First-principles data

* HgAlAsSe (space group R3m): r2SCAN energy of formation -0.5 eV/atom
* TiMoAl (space group P63/mmc): MS2 energy of formation -0.3 eV/atom
* ordered PtSi0.75Ge1.25 (space group P-43m): SevenNet-l3i5 (machine-learned potential) bulk modulus 124 GPa
* TaCu2Al (space group P4/mmm), on the lattice of TaRh2Al: r2SCAN (remark: doubtful) mean Fermi velocity 6.346 10⁵ m/s
* V-Co-Zn compound V3Co4Zn (space group R-3m): MACE-MPA-0 (machine-learned potential) energy of formation -0.1 eV/atom
* La4SnSe2S (space group I4/mmm): r2SCAN volume 30 Å³/atom
* TlSe-type In0.5Ga0.5Se: r2SCAN (remark: doubtful) lowest optical phonon at the zone centre (negative if imaginary) -46.83 cm⁻¹
* scheelite lutetium orthoniobate (space group I41/a): PBEsol (remark: without LO-TO splitting) top optical phonon 782 cm-1